When the rhombohedral Al2O3 (0001)/trigonal CaCd2Sb2 (0001) interface is calculated with r²SCAN+rVV10 with HSE06 band edges, the VBO (Al2O3 relative to CaCd2Sb2) is -3.61 eV and the CBO (Al2O3 relative to CaCd2Sb2) is 4.01 eV.
We ran r²SCAN+rVV10 with HSE06 band edges on P212121 GeF2(100) on Pnma NaMgF3(010) and found that its VBO (GeF2 relative to NaMgF3) is 2.96 eV and its CBO (GeF2 relative to NaMgF3) is -1.51 eV.
In the lab, the interface of SnO2 with CuInSe2 shows a valence band offset of 2.6 eV (in size, core-level XPS). We ran r²SCAN+rVV10 with HSE06 band edges on the tetragonal SnO2 (100)/tetragonal CuInSe2 (110) interface and found that its VBO (SnO2 relative to CuInSe2) is -2.37 eV and its CBO (SnO2 relative to CuInSe2) is -0.255 eV.
When a Cu (111) coating on HfO2 (001) (baddeleyite type) is calculated with r²SCAN+rVV10, the interface spacing is 1.75 Å.
When Sn(100) on HfO2(210) (polar orthorhombic hafnia structure) is calculated with r²SCAN+rVV10 with HSE06 band edges, the Schottky barrier height for electrons is 2.45 eV.
When the cubic LaTe (100)/cubic CsPbCl3 (100) interface is calculated with r²SCAN+rVV10 with HSE06 band edges (remark: this method failed a lab check: a barrier's change between two metals on one substrate), the Schottky barrier height for holes is 1.86 eV.
We ran r²SCAN+rVV10 on orthorhombic YGe3 (010)/tetragonal Nb3B2 (100) and found that its interfacial work of separation is 3.32 J/m², its minimum interfacial distance is 2.15 Å and its contact potential difference is 0.782 eV.
When a W (110) coating on HfO2 (−111) (baddeleyite type) is calculated with r²SCAN+rVV10 (remark: this method failed a lab check: a work of adhesion's change between two substrates), the interfacial work of separation is 1.93 J/m², the work of adhesion Wad (at most 2γ_metal) is 1.93 J/m² and the contact angle (CA) is 120 deg.